Computed values

Crystal; Space group; Method; Remark; Mixing enthalpy with respect to P3m1 AlSiCN and P3m1 InSiCN [meV/atom]
Al₂InSi₃C₃N₃; P31m; PBEsol+D3; doubtful: it includes the strain energy of another functional's geometry; -14.84